Calculated properties

## otherwise clean Si(001)-2×1, strained by −3.0% in its plane, reaction SiH2Cl* → SiH2* + Cl* (decomposition of an adsorbed fragment; the group's Cl moves to a surface Si atom that is three or more bonds from its site, and its Si atom bonds to a surface Si atom that is two bonds from its site) at the two atoms of one dimer (Si-SiH2Cl and Si-Cl), 2.22 nm² cell
rev-vdW-DF2//r2SCAN+rVV10 results
remark: r2SCAN+rVV10 missed its lab check on barriers; a state with two lone dangling bonds may have a lower, spin-polarized form; the reference surface relaxed to a lower form
activation barrier: 0.36 eV
reverse barrier: 0.56 eV

## TiSi2O6 in non-crystalline form, reaction Si-O + H2O → Si-OH + H-O of one molecule with one Si-O bond, representative scissile bond of 1.61 Å, attacked Si center 4-fold coordinated by O, departing O 2-fold by Si with a bond angle of 155°
r2SCAN+rVV10 results
remark: barely checked against measurements; a learned potential made the glass; other bonds change too; probably about 0.2 eV too low, to judge by coupled cluster on molecules; the search is unsure in glasses with a metal; includes the molecule's move from another atom, where it may react more easily
activation barrier (from the molecule's lowest state beside the bond): 1.76 eV

## α-cristobalite SiO2(101) with a surface NH2 density of 4.9 nm⁻², etch step (*O)2SiF2 + HF(g) + HF(g) → (*O)SiF3 + *OH + HF(g) (HF breaking the Si-O back bond, with a second HF as the proton's relay; once the site has reacted with 1 HF), 1.63 nm² surface cell
r2SCAN+rVV10 results
remark: this method missed its lab check on barriers; a higher saddle may lie on the way; the surface is metastable, as it has a lower form
activation barrier (from the adsorbed state): 1.29 eV
transition-state energy (relative to the separated reactants): -0.12 eV
reverse barrier (from the adsorbed products): 0.75 eV

## (0001) face of beta-Si3N4 carrying 6.0 NH2 and 6.0 NH groups per square nanometer, etch step (*N)2(*NH)Si(OH) + H2O(g) + H2O(g) → (*N)(*NH)Si(OH)2 + *NH + H2O(g) (H2O breaking the Si-N back bond (to *N), with a second H2O as the proton's relay), 1.50 nm² surface cell
HSE06-D3(BJ)//r2SCAN+rVV10 with a CCSD(T) cluster correction results
remark: r2SCAN+rVV10 missed its lab check on barriers; a lower path may exist
activation barrier (from the adsorbed state): 2.18 eV
transition-state energy (relative to the separated reactants): 1.22 eV
reverse barrier (from the adsorbed products): 0.52 eV
overall barrier (largest rise from any state to a later one, desorption included): 2.18 eV

## fluorinated (010)-oriented beta-phase Ga2O3, fluorine areal density 11.6×10¹⁴ cm⁻², ligand transfer F* + BCl3 → Cl* + BFCl2, which hands Cl to a top Ga atom (originally bonded to 3 F and 2 O), 1.37 nm² surface cell
r2SCAN+rVV10 results
remark: this method missed its lab check on barriers; no saddle was found; the ligand ends on another atom; the surface is metastable, as it has a lower form
activation barrier (from the adsorbed state): 0.63 eV

## clean (111) surface of nickel, etch step CHF3(g) → CHF2 (on 1 Ni) + F (on 3 Ni) (CHF3 breaking its C-F bond), 0.83 nm² surface cell
r2SCAN+rVV10 results
remark: not checked against measurements
activation barrier (from the adsorbed state): 1.52 eV
transition-state energy (relative to the separated reactants): 1.27 eV
reverse barrier: 1.85 eV
overall barrier (largest rise from any state to a later one): 1.52 eV

## silicon-rich amorphous SiN:H network in which H makes up 13% of the atoms (Si52N56H16 cell), reaction Si-Si + NH3 → Si-NH2 + H-Si of one molecule with one Si-Si bond, arithmetic mean across 3 typical bonds
rev-vdW-DF2 on r2SCAN+rVV10 geometries results
remark: barely checked against measurements; the glass is a bond-switching model; probably about 0.2 eV too low, to judge by coupled cluster on molecules; many such bonds gave no path; at some sites a higher saddle may lie on the way; at some sites it includes the molecule's move from another atom, where it may react more easily
activation barrier (from the molecule's lowest state beside the bond): 2.00 eV

## hydroxylated α-Al2O3(0001), with 15.3 bridging OH per nm², reaction O-H* + GeMe4 → O-GeMe3* + CH4 (first ligand exchange), 1.37 nm² cell
RPBE//r2SCAN+rVV10 results
remark: r2SCAN+rVV10 missed its lab check on barriers
activation barrier (from the adsorbed state): 3.21 eV
transition-state energy (relative to the separated reactants): 3.48 eV
reverse barrier (from the adsorbed products): 1.82 eV
overall barrier (largest rise from any state to a later one, desorption included): 3.48 eV